| Crystal | Space group | System | Theory | Result |
|---|---|---|---|---|
| gadolinium aluminum niobium oxide GdAlNb₂O₆ | C2/m | - | DFT-HSE06 | computed minimum direct band gap 2.51 eV; computed band gap in the presence of spin-orbit coupling 2.28 eV |
| radium telluride RaTe₃ | P4̄2₁m | temperature: 300 | r2SCAN+rVV10 | phonon thermal conductivity along the c axis at 300 K from r2SCAN Boltzmann transport calculations 0.89 W/(m·K) |
| zirconium germanide Zr₂Ge | I4/mcm | spin-orbit: if heavy | phonons alone in r2SCAN, at 300 K | ρ_ph(300 K) from r2SCAN with any SOC correction 21.37 μΩ·cm; r2SCAN electron mean free path at 300 K, including any spin-orbit correction 8.9 nm |
| Mo₈O₁₅N | P1 | - | DFT-PBEsol | bulk modulus B_0 276 GPa |